{"compound": "unsupported (001) nanosheet comprising 2 cationic layers of t-Hf0.5Zr0.5O2 (P42/nmc)", "system": "2 H2O adsorbed on each side of the slab per 26 Å² cell, Hf and Zr on alternating planes, indexed to a 3.6 × 3.6 × 5.2 Å bulk cell", "method": "r²SCAN on r²SCAN+rVV10 geometries", "remark": "the same calculation in r2SCAN+rVV10 missed its lab check; it may have no barrier to the lower form; the bare film was held to its symmetry; only metastable", "energy change from the bare film (per H2O taken up, negative if favorable) [eV]": -1.068}